PBEsol ΔSCF on r2SCAN+rVV10 geometries predicts that a surface Ir atom (bonded to 9 Ir, and to C of the adsorbate; 0.1 Å above the adsorbate-free surface's top heavy atom) beside the adsorbed product of the step AlMe2(OiPr) → AlMe(OiPr)* + Me* on clean Ir(111) surface (0.98 nm⁻² coverage) (remark: its lab check passed, but had no case like this; the product may have lower forms) has an E_B(Ir 4f7/2) (E_F = 0, calibrated to one experimental line) of 60.50 eV and an Ir 4f7/2 CLS relative to the substrate component of -0.31 eV.